{"formula": "mercury(II) telluride", "sg": "F-43m", "case": "(1 1 0) surface plane, 6.9 Å thick film", "xc": "LDA", "remark": "doubtful: it includes the strain energy of another functional's geometry", "surface energy γ [J m⁻²]": 0.28}
{"formula": "PdNi2", "sg": "P-3m1", "case": "(10-10) surface, 9.1 Å film", "xc": "EAM (force field)", "surface energy γ [J m⁻²]": 1.68}
{"formula": "monoclinic AlNbO4", "sg": "C2/m", "case": "(100) surface, 17.4 Å film", "xc": "PBE", "remark": "doubtful: it includes the strain energy of another functional's geometry", "surface energy γ [J m⁻²]": 1.36}
{"formula": "B2PSb", "sg": "P3m1", "case": "(11-20) surface plane, 3.5 Å thick film", "xc": "SevenNet-0 (machine-learned potential)", "surface energy γ [J m⁻²]": 0.67}
{"formula": "NbSiC2", "sg": "R3m", "case": "(11-20) surface plane, 4.8 Å thick film", "xc": "PBEsol", "surface energy γ [J m⁻²]": 1.99}
{"formula": "GeC5", "sg": "P3m1", "case": "(11-20) surface plane, 8.3 Å thick film", "xc": "PBEsol", "surface energy γ [J m⁻²]": 0.58}
{"formula": "Ge2STe", "sg": "Cm", "case": "(0 1 0) surface plane, 8.0 Å thick film", "xc": "LDA", "remark": "doubtful: it includes the strain energy of another functional's geometry", "surface energy γ [J m⁻²]": 0.45}
{"formula": "tin triphosphide", "sg": "R-3m", "case": "(10-11) surface plane, 16.3 Å thick film", "xc": "PBEsol", "surface energy γ [J m⁻²]": 0.43}
{"formula": "MgZnO2", "sg": "Pmc21", "case": "(010) surface, 5.6 Å film", "xc": "MACE-MPA-0+D3(BJ) (machine-learned potential)", "surface energy γ [J m⁻²]": 1.51}
{"formula": "indium monophosphide", "case": "(1 1 0) surface plane, 8.3 Å thick film", "lab value": "surface energy = 0.86 J/m² (single crystal, (110) face, indentation bend fracture)", "xc": "LDA", "remark": "doubtful: it includes the strain energy of another functional's geometry", "surface energy γ [J m⁻²]": 0.78}
{"formula": "rock salt baria", "sg": "Fm-3m", "case": "(1 1 0) surface plane, 11.9 Å thick film", "xc": "PBE", "surface energy γ [J m⁻²]": 0.67}
{"formula": "In2GaAl2As5", "sg": "R3m", "case": "(11-20) surface, 4.1 Å film", "xc": "LDA", "remark": "doubtful: it includes the strain energy of another functional's geometry", "surface energy γ [J m⁻²]": 0.63}
{"formula": "CoNiSi2", "sg": "Pmc2_1", "case": "(0 1 0) surface plane, 11.5 Å thick film", "xc": "PBEsol", "surface energy γ [J m⁻²]": 3.31}
{"formula": "InGaAlAs3", "sg": "Imm2", "case": "(0 1 0) surface plane, 8.2 Å thick film", "xc": "PET-OMAD-S (machine-learned potential)", "surface energy γ [J m⁻²]": 0.62}
{"formula": "MgIn", "sg": "P4/mmm", "case": "(1 1 0) surface plane, 9.3 Å thick film", "xc": "PBEsol", "remark": "doubtful: it includes the strain energy of another functional's geometry", "surface energy γ [J m⁻²]": 0.67}
{"formula": "B1 cadmium monoxide", "case": "(0 0 1) surface plane, 18.8 Å thick film", "lab value": "CdO (Fm-3m): mean surface energy = 0.5 J/m² (rough surface enthalpy from heat of dissolution of powder, heat of solution calorimetry)", "xc": "r²SCAN+D3(BJ)", "remark": "doubtful: it includes the strain energy of another functional's geometry", "surface energy γ [J m⁻²]": 0.97}
{"formula": "aluminium", "case": "(1 1 1) surface plane, 11.7 Å thick film", "lab value": "Al (Fm-3m): mean surface energy = 0.98 J/m² (solid-vapor surface)", "xc": "EAM (force field)", "surface energy γ [J m⁻²]": 0.87}
{"formula": "NaMnF4", "sg": "P2_1/c", "case": "(0 0 1) surface plane, 5.6 Å thick film", "xc": "PBE", "surface energy γ [J m⁻²]": 0.23}
{"formula": "C54 TiGe2", "sg": "Fddd", "case": "(010) surface, 10.7 Å film", "xc": "PBE", "surface energy γ [J m⁻²]": 1.27}
{"formula": "NiCu2", "sg": "Immm", "case": "(1 1 0) surface plane, 10.2 Å thick film", "xc": "PBE", "remark": "doubtful: it includes the strain energy of another functional's geometry", "surface energy γ [J m⁻²]": 1.47}
{"formula": "TiSi", "sg": "Cmmm", "case": "(010) surface, 4.1 Å film", "xc": "PBE", "remark": "doubtful: it includes the strain energy of another functional's geometry", "surface energy γ [J m⁻²]": 1.00}
{"formula": "HfTi2N3", "sg": "I4/mmm", "case": "(1 1 0) surface plane, 8.7 Å thick film", "xc": "PBE", "surface energy γ [J m⁻²]": 1.34}
{"formula": "CaZn2Sb2", "sg": "P-3m1", "case": "(11-20) surface, 6.6 Å film", "xc": "PBEsol", "surface energy γ [J m⁻²]": 0.58}
{"formula": "Ta3CN2", "sg": "Amm2", "case": "(0 1 0) surface plane, 18.3 Å thick film", "xc": "PBE", "remark": "doubtful: it includes the strain energy of another functional's geometry", "surface energy γ [J m⁻²]": 3.18}
{"formula": "CoCu", "sg": "C2/m", "case": "(1 0 0) surface plane, 12.1 Å thick film", "xc": "AM05", "remark": "doubtful: it includes the strain energy of another functional's geometry", "surface energy γ [J m⁻²]": 2.41}
{"formula": "Co2NiSi6", "sg": "Immm", "case": "(1 0 0) surface plane, 5.7 Å thick film", "xc": "PBE", "surface energy γ [J m⁻²]": 1.62}
{"formula": "NiAs-type chromium monoantimonide", "sg": "P6_3/mmc", "case": "(11-20) surface plane, 6.0 Å thick film", "xc": "SevenNet-0 (machine-learned potential)", "surface energy γ [J m⁻²]": 0.96}
{"formula": "TaNbAsP", "sg": "Imm2", "case": "(0 1 0) surface plane, 5.1 Å thick film", "xc": "r2SCAN", "remark": "doubtful: it includes the strain energy of another functional's geometry", "surface energy γ [J m⁻²]": 2.70}
{"formula": "GaAl2P2As", "sg": "Imm2", "case": "(010) surface, 17.8 Å film", "xc": "PBE+D3(BJ)", "remark": "doubtful: it includes the strain energy of another functional's geometry", "surface energy γ [J m⁻²]": 1.21}
{"formula": "SrCa", "sg": "P4/mmm", "case": "(1 1 0) surface plane, 14.4 Å thick film", "xc": "r²SCAN+D4", "remark": "doubtful: it includes the strain energy of another functional's geometry", "surface energy γ [J m⁻²]": 0.44}
{"formula": "EuGe2-type calcium disilicide", "case": "(11-20) surface plane, 9.7 Å thick film", "xc": "PBE", "surface energy γ [J m⁻²]": 0.78}
{"formula": "Sc4AlN5", "sg": "C2/m", "case": "(100) surface, 4.5 Å film", "xc": "optB86b-vdW", "remark": "doubtful: it includes the strain energy of another functional's geometry", "surface energy γ [J m⁻²]": 3.85}